Computed values

Calculations on GdAuS₂ (R-3m) with HSE06 yield a calculated minimum direct band gap of 2.91 eV and a calculated E_gap with SO coupling of 2.58 eV.
With HSE06, we obtain for Ba₂CaPdO₆ (Fm-3m) a calculated minimum direct band gap of 0.27 eV.